We ran r²SCAN+rVV10 on SrRhP (P6_3/mmc) and found that its theoretical energy band gap is 0.00 eV.
We ran r²SCAN+rVV10 on Cu2OsBr6 (R-3) and found that its crystallographic density D_x is 6.00 g/cm³, its energy relative to the most stable decomposition products is 66 meV/atom and its cohesive energy of the solid is 3.13 eV/atom.
We ran r²SCANh on Li4Cu2Se3 (I4/mmm) and found that its mean atomic volume is 16.9 Å^3/atom.
We ran r²SCAN on anti-NiAs-type RhB and found that its magnetic moment per atom is 0.00 Bohr magnetons per atom.
We ran HSE06 on WO3 (P-62m) and found that its theoretical smallest direct band-gap energy E_g,dir is 3.93 eV. Experimentally, WO3 (P21/c) has a smallest direct gap of 3.5 eV (direct optical gap, photoelectrochemical).
We ran r²SCAN+rVV10 on Rb2Pt3S4 (Fmmm) and found that its theoretical smallest direct band-gap energy E_g,dir is 1.70 eV.
We ran r²SCAN on Na2Li3CuO4 (C2/m) and found that its mean atomic volume is 10.9 Å^3/atom.
We ran r²SCAN on BaPrNi2O6 (R-3) and found that its formation energy from the elements is -2.15 eV/atom.